DFT results

r2SCAN+SOC gives an isolated sheet of Bi2Sb2SeSTe4 (remark: doubtful: it includes the strain energy of another functional's geometry) an alloy formation energy referenced to the corresponding BiSbSeTe2 and BiSbSTe2 sheets of 2.008 meV/atom.